Within PBEsol, a P-on-O substitution (next to 1 Ge, 1 Si and 1 Sn) in Sn2SiGeO8 [Immm] (substituted fraction x = 1/16) is found to have a computed HOMO-LUMO gap of 0.000 eV.
Within MEAM (force field), a (110)-oriented surface of NiCoFeMn [Pmm2] (4.0 Å thick film) is found to have a specific surface energy of 1.87 J/m².
Within PBEsol, a (11-20)-oriented surface of AgCo [R-3m] (6.7 Å thick film) is found to have an electronic DOS in a window of about ±0.2 eV centered on the Fermi energy of 1.051 states/eV per atom, a spin polarization P close to the Fermi level of -70.74 % and a largest on-site spin moment of 1.838 μB.
Within PBE+D3(BJ), a 2D form of Janus PtSSe [P3m1] (4-layer stack) is found to have a cleavage energy Ecl of 0.75 J/m².
A neutral N vacancy (next to 1 Ge and 2 Si) in Ge3Si3N8 [R3] (28-atom cell) was studied in mBJ, where its total spin magnetic moment of the cell equals 1 μB and its largest on-site spin moment equals 0.229 μB.
A (10-11)-oriented surface of Pt4Os [R-3m] (9.5 Å thick film) was studied in PBEsol, where its vacuum work function equals 5.57 eV.
Experimentally, bulk Ga2O3 (α, corundum, R-3c) has a band gap of 5.1 eV. A (0001)-oriented surface of alpha-gallia (9.0 Å thick film) was studied in HSE06@PBE, where its computed energy gap equals 4.62 eV.
SnCSi6 [P-42m] was studied in r2SCAN, where its average volume per atom equals 18.7 A^3/atom.
The (11-20) surface of Cd2Zn3S5 [R3m] (5.9 Å film) was studied in PBEsol, where its average nearest-neighbour interatomic distance equals 2.311 Å, its slab thickness d between the centres of the outermost atoms equals 4.471 Å and its shortest interatomic distance equals 2.239 Å.
Within LDA, AuCuSn2 [P-3m1] is found to have an electronic DOS in a window of about ±0.2 eV centered on the Fermi energy of 0.322 states/eV per atom.
A (110)-oriented surface of rock-salt barium sulphide [Fm-3m] (20.2 Å thick film) was studied in PET-OMat-S (machine-learned potential), where its specific surface energy equals 0.64 J/m².
A sheet of Sb2S3 [R-3m] (3 layers) was studied in LDA, where its electron effective mass equals 0.14 m₀.